PbCuO2 [P4/nmm], -0.8% biaxial strain in the (001) plane / rev-vdW-DF2 / unit cell dimension a 3.831 Å / unit cell dimension c 8.608 Å / ρ_calc 7.958 g/cc / ⟨dNN⟩ 2.044 Å / shortest Pb–X distance (X in the first shell) 2.316 Å / maximum first-shell Pb–neighbour separation r_max 2.316 Å
RbAgAu₆S₄ [Cm, no. 8], -1% uniaxial strain along [010] / PBE / unit cell dimension a 17.27 Å / lattice constant b 4.448 Å / unit cell dimension c 8.675 Å / ρ_calc 7.492 g/cc / ⟨dNN⟩ 2.450 Å / shortest Ag–X distance (X in the first shell) 2.485 Å
WCu [P4/mmm], -1% biaxial strain in the (001) plane / PBEsol / unit cell dimension a 2.592 Å / unit cell dimension c 4.023 Å / ρ_calc 15.20 g/cc / ⟨dNN⟩ 2.592 Å / shortest Cu–X distance (X in the first shell) 2.592 Å / maximum first-shell Cu–neighbour separation r_max 2.721 Å
TiRh₂CuAl₈ [Cmmm, no. 65], -1.5% uniaxial strain along [001] / PBE / unit cell dimension a 5.489 Å / lattice constant b 8.865 Å / unit cell dimension c 8.684 Å / ρ_calc 4.190 g/cc / ⟨dNN⟩ 2.574 Å / shortest Rh–X distance (X in the first shell) 2.547 Å
PtAg3 [Pm-3m] / PBEsol / unit cell dimension a 4.009 Å / ρ_calc 13.37 g/cc / ⟨dNN⟩ 2.834 Å
TaNb₂B₂ [P4/mbm, no. 127], +1.5% biaxial strain in the (001) plane / r2SCAN / unit cell dimension a 6.288 Å / unit cell dimension c 3.275 Å / ρ_calc 9.962 g/cc / ⟨dNN⟩ 2.257 Å / shortest Ta–X distance (X in the first shell) 2.563 Å / maximum first-shell Ta–neighbour separation r_max 2.835 Å
Ti2NbCo9 [Cmmm] / r2SCAN / unit cell dimension a 5.037 Å / lattice constant b 15.11 Å / unit cell dimension c 3.562 Å / ρ_calc 8.810 g/cc / ⟨dNN⟩ 2.495 Å / shortest Nb–X distance (X in the first shell) 2.518 Å
AlTaO₄ [I-4m2, no. 119], -2% biaxial strain in the (001) plane / PBE / unit cell dimension a 3.762 Å / unit cell dimension c 9.818 Å / ρ_calc 6.501 g/cc / ⟨dNN⟩ 1.937 Å / shortest O–X distance (X in the first shell) 1.929 Å / maximum first-shell O–neighbour separation r_max 2.028 Å [measured: unstrained AlTaO4 (alumotantite, Pbcn): density = 7.47 g/cm³]